## GaCrO₃ [#11]
r2SCAN+U results
net moment: 0.00 μB/atom

## LaAg3F12 [R-3]
r2SCAN meta-GGA results
net moment: 0.00 μB/atom